Computed values

When La₂IrCuGe₄ (space group Amm2, No. 38) is calculated with r2SCAN, the electrons per atom (filled shells, La 5d) is 2.2, the band centre from the Fermi level (filled shells, La 5d) is -2.57 eV, the electrons per atom (filled shells, La 4f) is 0.2, the band centre from the Fermi level (filled shells, La 4f) is -1.74 eV, the electrons per atom (filled shells, Ir 5d) is 8.0 and the band centre from the Fermi level (filled shells, Ir 5d) is -2.98 eV. We ran r2SCAN+rVV10 on Fr2NbNiS4 (space group Fddd) and found that its electrons per atom (filled shells, Ni 3d) is 8.6, its band centre from the valence band top (filled shells, Ni 3d) is -1.83 eV, its electrons per atom (filled shells, Nb 4d) is 4.0, its electrons per atom (filled shells, S 3p) is 4.7 and its band centre from the valence band top (filled shells, S 3p) is -3.05 eV. We ran r2SCAN+rVV10 on C₂₆H₁₈Cl₆FeN₁₀S₂ (space group P1̄, No. 2) and found that its electrons per atom (filled shells, Fe 3d) is 6.5, its band centre from the valence band top (filled shells, Fe 3d) is -1.10 eV, its electrons per atom (filled shells, C 2p) is 2.5, its band centre from the valence band top (filled shells, C 2p) is -6.16 eV, its electrons per atom (filled shells, N 2p) is 3.1 and its band centre from the valence band top (filled shells, N 2p) is -5.79 eV. When SrPdV2O8 (space group P-3m1) is calculated with r2SCAN, the electrons per atom (filled shells, Pd 4d) is 7.6, the band centre from the valence band top (filled shells, Pd 4d) is -3.96 eV, the electrons per atom (filled shells, V 3d) is 3.0, the band centre from the valence band top (filled shells, V 3d) is -3.11 eV, the electrons per atom (filled shells, O 2p) is 4.8 and the band centre from the valence band top (filled shells, O 2p) is -2.29 eV. We ran r2SCAN+rVV10 on C₁₁H₁₈Cl₃N₃O₃ (space group Pc, No. 7) and found that its electrons per atom (filled shells, C 2p) is 2.6, its band centre from the valence band top (filled shells, C 2p) is -5.00 eV, its electrons per atom (filled shells, H 1s) is 0.7, its band centre from the valence band top (filled shells, H 1s) is -5.49 eV, its electrons per atom (filled shells, O 2p) is 4.7 and its band centre from the valence band top (filled shells, O 2p) is -2.63 eV. When Ca2Zn2Sn (space group Immm) is calculated with r2SCAN, the electrons per atom (filled shells, Zn 3d) is 10, the band centre from the Fermi level (filled shells, Zn 3d) is -7.61 eV, the electrons per atom (filled shells, Sn 5s) is 1.7, the band centre from the Fermi level (filled shells, Sn 5s) is -7.66 eV, the electrons per atom (filled shells, Sn 5p) is 4.2 and the band centre from the Fermi level (filled shells, Sn 5p) is -2.53 eV. We ran r2SCAN+rVV10 on Y₈SnGe₃Te₄ (space group R3̄m, No. 166) and found that its electrons per atom (filled shells, Ge 4s) is 1.4, its band centre from the Fermi level (filled shells, Ge 4s) is -7.81 eV, its electrons per atom (filled shells, Ge 4p) is 3.3, its band centre from the Fermi level (filled shells, Ge 4p) is -1.36 eV, its electrons per atom (filled shells, Te 5s) is 1.7 and its band centre from the Fermi level (filled shells, Te 5s) is -11.80 eV. When FeNi (space group Cm, No. 8) is calculated with r2SCAN, the electrons per atom (filled shells, Fe 3d) is 6.7, the band centre from the Fermi level (filled shells, Fe 3d) is -3.07 eV, the electrons per atom (filled shells, Ni 3d) is 8.8 and the band centre from the Fermi level (filled shells, Ni 3d) is -2.40 eV. We ran r2SCAN on ZnGa12Al7 (space group R-3) and found that its electrons per atom (filled shells, Zn 3d) is 9.9, its band centre from the Fermi level (filled shells, Zn 3d) is -8.02 eV, its electrons per atom (filled shells, Ga 4s) is 1.2, its band centre from the Fermi level (filled shells, Ga 4s) is -5.52 eV, its electrons per atom (filled shells, Ga 4p) is 1.9 and its band centre from the Fermi level (filled shells, Ga 4p) is -4.09 eV. We ran r2SCAN+rVV10 on Sr₂AgAu₃Sb₄ (space group P4̄m2, No. 115) and found that its electrons per atom (filled shells, Sb 5p) is 3.9 and its band centre from the Fermi level (filled shells, Sb 5p) is -3.43 eV. When ScTaAl₂ (space group Pmmm, No. 47) is calculated with r2SCAN, the electrons per atom (filled shells, Sc 3d) is 2.0, the band centre from the Fermi level (filled shells, Sc 3d) is -1.68 eV, the electrons per atom (filled shells, Ta 5d) is 4.2, the band centre from the Fermi level (filled shells, Ta 5d) is -2.04 eV, the electrons per atom (filled shells, Al 3p) is 2.3 and the band centre from the Fermi level (filled shells, Al 3p) is -3.06 eV. We ran r2SCAN+U on MnCr₂O₄ (space group Fd3̄m, No. 227) and found that its electrons per atom (filled shells, Mn 3d) is 5.2, its band centre from the valence band top (filled shells, Mn 3d) is -2.21 eV, its electrons per atom (filled shells, Cr 3d) is 4.1, its band centre from the valence band top (filled shells, Cr 3d) is -2.23 eV, its electrons per atom (filled shells, O 2p) is 5.1 and its band centre from the valence band top (filled shells, O 2p) is -3.83 eV.